DFT results

Task: estimate the r²SCAN result for Y4Ru2CuZn (space group R-3m).
Answer: electronic density of states at the Fermi level N(E_F) 0.64 per eV per atom

Q: What does r²SCAN give for Cr2CoB2 (space group P4/mbm)?
A: The unsigned quadrupole coupling constant (QCC) of Co is 7.70 MHz, the highest Co NQR frequency is 1.65 MHz, the boron electric field gradient (V_zz) is 0.10 ×10²¹ V/m², the EFG asymmetry (B) is 0.45, the unsigned quadrupole coupling constant (QCC) of B is 0.100 MHz and the highest B NQR frequency is 0.052 MHz.